We ran hybrid DFT (HSE06) on Fe$_{\mathrm{i}}$ in anatase TiO$_{2}$ (remark: this charge state isn't settled) and found that its nearest-neighbour Fe–O distance, charge state +6 is 1.71 Å, its nearest-neighbour Fe–O distance, charge state +4 is 1.78 Å, its nearest-neighbour Fe–O distance, charge state +3 is 1.91 Å and its nearest-neighbour Fe–O distance, charge state +2 is 1.98 Å.
When the gas-phase dissociative electron attachment e⁻ + InMe2(CF3) → InMe2 + CF3⁻ is calculated with CCSD(T)//ωB97X-D3(BJ) (remark: not checked against measurements), the 0 K thermochemical limit for the reaction is 1.08 eV.
When the band of the in-plane vibration of H bonded to three Co (the 4th highest in wavenumber of 4 such; 6 modes per cell) on Co(0001), with a full layer of H in fcc hollows (0.8 nm² cell) is calculated with DFT (PBEsol) (remark: such values missed their lab check in r2SCAN+rVV10), the intensity-weighted centroid of the harmonic frequencies is 925 cm^-1.
We ran r²SCAN+rVV10 on the reaction SiH3CH3(g) → SiH2CH3* + H* (dissociative adsorption) at neighbouring atoms of two dimers in one row (bare Si and bare Si) on otherwise H-terminated Si(001)-(2×1) (cell cross-section 2.36 nm² parallel to the surface) and found that its interatomic distance of the newly created Si-Si bond in the reaction product is 2.34 Å and its H–Si distance for the bond formed in the reaction, in the product is 1.49 Å.